We ran LAK on r²SCAN geometries on the 24 Zn atoms in amorphous InGaZnO4 of low density (5.24 g/cm³) (defect-free, quenched sample 8) (remark: such values missed their lab check; a learned potential made the glass) and found that its absolute zinc-67 quadrupolar coupling C_Q averaged over all zinc atoms is 26.6 MHz and its mean abs(C_Q) of ⁶⁷Zn (22 sites, Zn–O CN = 4) is 24.0 MHz.